SrY2S3 [Immm]
functional: r²SCAN-L
density of states within about 0.2 eV of the Fermi level: 0.364 states/eV per atom
energy relative to the P-3m1 (form 1) structure: 31.24 meV/atom

CrTi2NbN4 [Cm], spin spiral with a rotation angle of 120°
functional: BLYP
remark: doubtful: it includes the strain energy of another functional's geometry
energy relative to the parallel start: 47.82 meV per Cr atom

ScGe2 [Cmcm], applied [100]–[001] shear of +3.38%
functional: DFT-LDA
density of states within about 0.2 eV of the Fermi level: 0.411 states/eV per atom
energy relative to the unstrained cell: 6.246 meV/atom
shear stress: 3.397 GPa

TaTi2Cr4Mo [Pmmm]
functional: N12
density of states within about 0.2 eV of the Fermi level: 1.143 states/eV per atom